DFT results

Formula  Space group  System  Theory  Remark  Result
Al2 Mn1 Te4  Fmm2  -0.8% biaxial strain in the (001) plane  MACE-MPA-0 (machine-learned potential)  -  ΔE vs. the undeformed cell 0.753 meV atom⁻¹; avg. in-plane stress (+ = tension) -0.474 GPa
O6 Pb2 Ti1 Zr1  Pmm2  +1.12% shear strain between [100] and [001]  DFT-PBE  -  ΔE vs. the undeformed cell -0.074 meV atom⁻¹; shearing stress (τ) -0.036 GPa
As2 Ga5 In1 N4  Cm  -1.5% uniaxial strain along [010]  MACE-MPA-0 (machine-learned potential)  -  ΔE vs. the undeformed cell 0.961 meV atom⁻¹; uniaxial tensile stress (negative in compression) -1.270 GPa
alpha-CsSnI3  -  +2.4% uniaxial strain along [111], other dimensions held  WC  doubtful  ΔE vs. the undeformed cell 1.819 meV atom⁻¹
Si4 Ti3 W1  Pmm2  -0.5% uniaxial strain along [001]  PET-MAD-S 1.6 (machine-learned potential)  -  ΔE vs. the undeformed cell 0.262 meV atom⁻¹; uniaxial tensile stress (negative in compression) -0.604 GPa
Bi1 Sb3 Se4 Te2  -  sheet, +1.6% biaxial strain in its plane  DFT-PBE  -  ΔE vs. the undeformed cell 3.380 meV atom⁻¹; mean in-plane 2D stress (positive = tensile) 1.085 N/m
one-dimensional long-period superstructure PdCu3  P4/mmm  +3.6% shear strain between [001] and [100]  MEAM (force field)  -  ΔE vs. the undeformed cell 3.932 meV atom⁻¹; shearing stress (τ) 2.922 GPa
S2 Se2 Ti1 Zr1  -  sheet, +1% uniaxial strain along a shortest lattice vector  GFN1-xTB (tight binding)  -  ΔE vs. the undeformed cell 0.586 meV atom⁻¹; uniaxial stress (tension positive) 0.451 N/m
Rh3 Ru7  P3m1  +2% biaxial strain in the (10-10) plane  PET-MAD-S 1.6 (machine-learned potential)  -  ΔE vs. the undeformed cell 16.73 meV atom⁻¹; avg. in-plane stress (+ = tension) 9.753 GPa
antiperovskite La3InN  -  +1.2% biaxial strain in the (001) plane  PET-MAD-S 1.6 (machine-learned potential)  -  ΔE vs. the undeformed cell 2.756 meV atom⁻¹; avg. in-plane stress (+ = tension) 1.388 GPa
Au1 Gd2 Sn4  P-4m2  -1.2% uniaxial strain along [100]  SevenNet-l3i5 (machine-learned potential)  -  ΔE vs. the undeformed cell 0.328 meV atom⁻¹; uniaxial tensile stress (negative in compression) -0.324 GPa
Sb2Te3  -  sheet, -1% biaxial strain in its plane  PET-MAD-S 1.6 (machine-learned potential)  -  ΔE vs. the undeformed cell 1.303 meV atom⁻¹; mean in-plane 2D stress (positive = tensile) -0.673 N/m
Mo2 S7 Se1 W2  -  sheet, +1% biaxial strain in its plane  PET-OMat-S (machine-learned potential)  -  ΔE vs. the undeformed cell 2.772 meV atom⁻¹; mean in-plane 2D stress (positive = tensile) 1.484 N/m
Cd1 Pt1 Sc2 Zn2  Amm2  +3.6% shear strain between [100] and [010]  PET-OMAD-S (machine-learned potential)  -  ΔE vs. the undeformed cell 3.407 meV atom⁻¹; shearing stress (τ) 1.790 GPa
Ge6 Si5 Sn1  Pmm2  -1.5% uniaxial strain along [100], other dimensions held  DFT-PBEsol  -  ΔE vs. the undeformed cell 2.550 meV atom⁻¹; uniaxial tensile stress (negative in compression) -2.322 GPa
As2 Cd1 O6  P-31m  +3% biaxial strain in the (0001) plane, other dimensions held  DFT-PBEsol  -  ΔE vs. the undeformed cell 26.43 meV atom⁻¹; avg. in-plane stress (+ = tension) 12.23 GPa
BaSrHfTiO6  F-43m  -2.25% biaxial strain in the (001) plane, other dimensions held  WC  -  ΔE vs. the undeformed cell 20.48 meV atom⁻¹; avg. in-plane stress (+ = tension) -11.38 GPa
C3 Ti4  R-3m  +3% biaxial strain in the (10-10) plane  GFN1-xTB (tight binding)  doubtful: it relaxed to a cell whose proportions differ from the given one's by over 8%  ΔE vs. the undeformed cell 6.910 meV atom⁻¹; avg. in-plane stress (+ = tension) 3.132 GPa
As2 Cd1  I4_122  +3% biaxial strain in the (001) plane  PW91  -  ΔE vs. the undeformed cell 7.762 meV atom⁻¹; avg. in-plane stress (+ = tension) 1.512 GPa
Ti2V2Si3Pd  Pm  +2% uniaxial strain along [001]  MACE-MPA-0 (machine-learned potential)  -  ΔE vs. the undeformed cell 1.489 meV atom⁻¹; uniaxial tensile stress (negative in compression) 1.636 GPa
Cu4BiAs3S4  Pm  +0.8% biaxial strain in the (001) plane  DFT-PBEsol  -  ΔE vs. the undeformed cell 0.813 meV atom⁻¹; avg. in-plane stress (+ = tension) 0.892 GPa
Ga3AlAs3Sb  P3m1  +2.4% biaxial strain in the (10-10) plane, other dimensions held  GFN1-xTB (tight binding)  -  ΔE vs. the undeformed cell 11.60 meV atom⁻¹; avg. in-plane stress (+ = tension) 2.994 GPa
F3 O4 P1 Sn3  R3  +0.8% uniaxial strain along [1-100]  MACE-MPA-0 (machine-learned potential)  -  ΔE vs. the undeformed cell 0.078 meV atom⁻¹; uniaxial tensile stress (negative in compression) 0.163 GPa
K1 Li1 O6 Ta2  R3  -1.5% biaxial strain in the (0001) plane  SevenNet-l3i5 (machine-learned potential)  -  ΔE vs. the undeformed cell 2.814 meV atom⁻¹; avg. in-plane stress (+ = tension) -2.349 GPa
C  Fmmm  +2% uniaxial strain along [100], other dimensions held  GFN1-xTB (tight binding)  -  ΔE vs. the undeformed cell 11.95 meV atom⁻¹; uniaxial tensile stress (negative in compression) 21.93 GPa
Al2 B1 Ga2 P5  R3m  -1.5% uniaxial strain along [11-20]  PET-OMat-S+D3(BJ) (machine-learned potential)  -  ΔE vs. the undeformed cell 1.836 meV atom⁻¹; uniaxial tensile stress (negative in compression) -2.117 GPa
ordered Sn0.25Si0.75C  Amm2  +3% uniaxial strain along [001]  PET-OMat-S (machine-learned potential)  -  ΔE vs. the undeformed cell 8.683 meV atom⁻¹; uniaxial tensile stress (negative in compression) 7.968 GPa
BaSrZr2O6  Amm2  +1% biaxial strain in the (001) plane, other dimensions held  SevenNet-0 (machine-learned potential)  -  ΔE vs. the undeformed cell 3.285 meV atom⁻¹; avg. in-plane stress (+ = tension) 3.397 GPa
Al1 Ga1 In1 O6 Sc1  Cm  +3% uniaxial strain along [010], other dimensions held  DFT-PBEsol  -  ΔE vs. the undeformed cell 8.197 meV atom⁻¹; uniaxial tensile stress (negative in compression) 8.166 GPa
Bi1 C2 V1  P6_3mc  +1.2% biaxial strain in the (0001) plane  PBE+D3(BJ)  -  ΔE vs. the undeformed cell 4.002 meV atom⁻¹; avg. in-plane stress (+ = tension) 3.109 GPa
ordered Sn0.0625Ge0.0625Si0.875  P-42m  +4.5% uniaxial strain along [001]  PET-OMAD-S (machine-learned potential)  -  ΔE vs. the undeformed cell 12.60 meV atom⁻¹; uniaxial tensile stress (negative in compression) 4.441 GPa
ordered W0.5Mo0.5Se2  Pmma  +1% biaxial strain in the (001) plane  GFN1-xTB (tight binding)  -  ΔE vs. the undeformed cell 1.425 meV atom⁻¹; avg. in-plane stress (+ = tension) 1.140 GPa